crystal & space group & case & theory & remark & surface energy per unit area [J/m^2] \\
\hline
ZrTiGe (zirconium titanium germanide) & #139 & (001) face, 14.8 Å film & optB88-vdW & doubtful: it includes the strain energy of another functional's geometry & 1.87 \\
Cu$_2$SnS$_2$Se & #36 & (110) face, 5.8 Å film & PBEsol & - & 0.43 \\
Sc2PdAg & P4/mmm & (110) surface, 9.4 Å film & HSE06 & doubtful: it includes the strain energy of another functional's geometry & 1.24 \\
Ca$_6$O$_5$F & #12 & (010) face, 10.1 Å film & r²SCAN+D3(BJ) & - & 1.50 \\
YAu$_4$ intermetallic & #12 & (001) face, 9.4 Å film & PET-OMAD-S (machine-learned potential) & - & 1.22 \\
Sr2CdSb2 & Cmc21 & (110) surface, 9.1 Å film & MS0 & doubtful: it includes the strain energy of another functional's geometry & 0.73 \\
V$_4$CuTe$_8$ (vanadium copper telluride) & #216 & (001) face, 5.4 Å film & PET-OMat-S (machine-learned potential) & - & 0.29 \\
In2SbSe & P4/mmm & (110) surface, 8.9 Å film & MACE-MPA-0 (machine-learned potential) & - & 0.26 \\
V6Au & R-3 & (10-10) surface, 12.9 Å film & r²SCAN & - & 2.49 \\
Ti$_2$Ni$_3$Si$_4$ (titanium nickel silicide) & #64 & (110) face, 7.0 Å film & HSE06 & doubtful: it includes the strain energy of another functional's geometry & 2.00 \\
ZnAl$_3$ intermetallic & #123 & (110) face, 4.0 Å film & HISS & doubtful: it includes the strain energy of another functional's geometry & 1.09 \\
BaPt$_4$Al$_4$ intermetallic & #87 & (100) face, 8.7 Å film & PBEsol & - & 1.31 \\